DFT results

At the ωB97M-V/C-PCM//B3LYP-D4 level, the aqueous oxidation of the Ge-Si bond of Ge(OH)-Si at a corner of a ten-atom cage cut from silicon and capped with H, as on a (111) face, with Si elsewhere (a cluster model of SiGe) by peracetic acid (3 further explicit waters, etchant at 1 mol/L, an alternative to the lowest path found, multistep oxidation) (remark: this method missed its lab check; ωB97M-V's barriers for Ge and SiGe are far above those from measured etch rates) shows a Gibbs energy barrier at 25 °C (largest rise from the reactants or any minimum reached first) of 83.6 kJ/mol.
At the r²SCAN+rVV10 on rescaled rev-vdW-DF2 geometries level, outward H diffusion at RuAl(110) (Al/Ru termination) (1.3 H atoms/nm², from its most stable site up to 2.15 Å deep to that on the surface) (remark: not checked against measurements; the slab may have a lower magnetic state) shows an overall barrier (without zero-point energy) of 0.00 eV.
At the LAK on r²SCAN geometries level, an O atom (bonded to 4 In; 3.35 Å from the defect) at an O vacancy (charge 0; the missing O was bonded to 3 In and 1 Ga; nearest metals Ga at 1.7 Å, In at 1.9 Å, In at 2.4 Å, In at 2.9 Å and In at 3.5 Å) in amorphous indium gallium zinc oxide with an atomic ratio of In:Ga:Zn = 10:1:1 (remark: such values missed their lab check; a learned potential made the glass; the sign means little, as η is near 1) shows a quadrupole coupling C_Q of ¹⁷O of -2.30 MHz.
At the DFT-r2SCAN level, Ga on Al's site next to interstitial H in alpha-Al2O3 (space group R-3c) (net spin 0 μB at charge +1 and 1 μB at charge 0, in a metastable form at charge 0) (remark: one charge is never the lowest (negative U); from an extrapolated curve; such barriers missed their lab check, and real ones can be far lower) shows a classical capture barrier from the configuration-coordinate curves (electron capture at charge +1) of 0.06 eV and a Marcus capture barrier (electron capture at charge +1) of 0.07 eV.
At the DD-r²SCAN level, magnesium on the gallium site complexed with a vacancy on the gallium sublattice in GaP (in its lowest form at each charge) (remark: the pair may not be bound; not checked against measurements) shows a relaxation volume (charge -4, Fermi level at the valence band top) of -2.5 Å³, a relaxation volume (charge -4, Fermi level at the conduction band bottom) of 8.9 Å³, a slope of the formation energy with tensile biaxial strain in the (001) plane (charge -4, Fermi level at the valence band top, minimum over orientations) of 9 meV/%, a slope of the formation energy with tensile biaxial strain in the (001) plane (charge -4, Fermi level at the valence band top, maximum over orientations) of 31 meV/%, a slope of the formation energy with tensile strain under uniaxial stress along [110] (charge -4, Fermi level at the valence band top, minimum over orientations) of 3 meV/% and a slope of the formation energy with tensile strain under uniaxial stress along [110] (charge -4, Fermi level at the valence band top, maximum over orientations) of 20 meV/%.
According to DFT-r2SCAN, an excess carbon atom in a-Ta75Si25 (mean over cells) (remark: not checked against measurements; the glass itself settled at a site, which makes this unsure; a most stable site has a host atom moved to another place, and a lower one may have been missed; a learned potential made the glass) has a zero-point correction to the activation energy of diffusion of -0.03 eV.
At the PBEsol ΔSCF on r²SCAN geometries level, an O atom (bonded to 1 Ti at 2.04 Å, 2 Hf at 2.12 to 2.20 Å and 1 La at 2.51 Å; bonded to the added La; 2.1 Å into the amorphous HfO2 from the electrode's outer plane) at La on Hf's site (2.7 Å into the amorphous HfO2 from the electrode's outer plane) in a stack of amorphous HfO2 layer between (001)-oriented Ti3AlC electrodes (remark: atoms' shifts narrowly missed their lab check; one small model of the interface; the stack's own moments are left out; the shift's zero is unsure by a few tenths of an eV) shows a core-level O 1s binding-energy shift (relative to the mean line 3 to 5.5 Å from the metal in the amorphous HfO2 without the defect) of -0.08 eV, an initial-state part of the O 1s shift (relative to the mean line 3 to 5.5 Å from the metal in the amorphous HfO2 without the defect) of 0.29 eV and a final-state (screening) part of the O 1s shift (relative to the mean line 3 to 5.5 Å from the metal in the amorphous HfO2 without the defect) of -0.37 eV.
According to rev-vdW-DF2, an ordered monolayer of the sulfonic acid C8H18O3S (R-SO3H → RSO3* + H*, R = octyl, H* on a surface anion) on clean hexagonal La2O3(0001) (4.99 molecules per nm², 2 per cell) (remark: this kind of calculation missed its lab check; such changes were mostly too negative; includes a rearrangement of the surface) has a change in work function on coating (the step in the vacuum level, with no band bending) of -1.58 eV.
At the HSE06-D3(BJ)//r²SCAN+rVV10 level, the reaction O-H* + O-GaMe2* → (O)2GaMe* + CH4 (later ligand exchange; following O-H* + GaMe3 → O-GaMe2* + CH4; the grafted Ga is bonded to two O of the surface) on hydroxylated HfO2(001) of the monoclinic phase, with 7.6 bridging OH groups per nm² (1.06 nm² cell) shows a calculated gap of the thin slab with its surface states (before the step) of 5.11 eV, a highest occupied level of the slab (before the step, relative to vacuum) of -7.05 eV and a lowest unoccupied level of the slab (before the step, relative to vacuum) of -1.94 eV.
At the DFT-r2SCAN level, a Zn vacancy with added 2 H near the interface of amorphous Al2O3 on ZnO(11-20) (2.3 Å into the ZnO from interface 1) (remark: one site in one model; not checked against measurements) shows a binding energy (positive if bound) relative to 2 free H atoms (charge +1 before and after) of 9.55 eV, a binding energy (positive if bound) relative to 2 free H atoms (charge 0 before and after) of 10.05 eV, a binding energy (positive if bound) relative to 2 free H atoms (Fermi level at the VBM of ZnO) of 9.99 eV, a binding energy (positive if bound) relative to 2 free H atoms (Fermi level at mid-gap of ZnO) of 9.56 eV and a binding energy (positive if bound) relative to 2 free H atoms (Fermi level at the CBM of ZnO) of 8.32 eV.
According to TASK on r²SCAN geometries, heavily Zn-doped 4H-SiC (P6_3mc) with 2.78% substitution on the C sublattice (1.3×10²¹ cm⁻³) (periodic array of neutral dopants, site beside 4 Si (hexagonal), at the undoped r2SCAN lattice, site symmetry 3m, no spin-orbit coupling) (remark: not checked against measurements; another form is close in energy, and other methods may prefer it) has a calculated change in the band gap on doping (between the host-like band edges) of 0.215 eV.
At the TASK on r²SCAN geometries level, InAlP2 (P-4m2) with C on 3.12% of the P sites (6.8×10²⁰ cm⁻³) (ordered alloy, periodic array of neutral dopants, at the undoped r2SCAN lattice, no spin-orbit coupling) (remark: the same calculation in HSE06 missed its lab check; the band edge that is followed isn't the host's outermost in this method) shows a calculated change in the band gap (undoped host with as many holes in jellium) of 0.032 eV.
At the rev-vdW-DF2 level, the reaction Al(hfac)Cl* → Al(hfac)* + Cl* on Al/Cu-terminated θ-CuAl2(101) (hfac: hexafluoroacetylacetonate) (remark: this method puts whole depositions too far uphill) shows a reaction energy (each species adsorbed separately) of 0.38 eV.
At the DFT-PBEsol level, the band of the rock of CH2 bonded to two C (mixed with the rock of CH3 bonded to C; one mode per cell) at the reacting site before the step O-H* + O-Ru(EtCp)* → (O)2Ru* + EtCpH (earlier: Ru(EtCp)(dmpd) binds at O-H and loses dmpd as Hdmpd; dmpd = 2,4-dimethylpentadienyl) on a-SiO2 with 4.1 surface OH sites per nm² (1.5 nm² cell) (remark: such values missed their lab check in r2SCAN+rVV10; one small patch, and a learned potential made the glass) shows a harmonic wavenumber of 758 cm-1.
At the HSE06+D3(BJ) level, an O vacancy near the interface of a-SiO2 on ML MoS2 (3.2 Å into the amorphous SiO2 from interface 1, total charge 0, reaction: Si-Si + H2 → Si-H + H-Si) (remark: one path at one site in one model; may include a change elsewhere in the stack; not checked against measurements) shows a forward barrier of 2.28 eV, a reverse barrier of 3.10 eV and a reaction energy (final less initial state) of -0.83 eV.
According to harmonic transition-state theory on r²SCAN+rVV10//rev-vdW-DF2, the reaction Ir(EtCp)(cod)* → Ir(cod)* + (EtCp)* on Ir(100) (cod: 1,5-cyclooctadiene) (remark: the same calculation in rev-vdW-DF2 missed its lab check on barriers; DFT didn't follow the whole path) has a log10 of the forward rate constant in s⁻¹ (200 °C) of 12.0, a log10 of the forward rate constant in s⁻¹ (300 °C) of 12.1, a log10 of the forward rate constant in s⁻¹ (400 °C) of 12.2, a log10 of the backward rate constant in s⁻¹ (300 °C, per site at unit coverages) of -25.6 and a log10 of the reaction probability per collision from the gas (300 °C) of 0.0.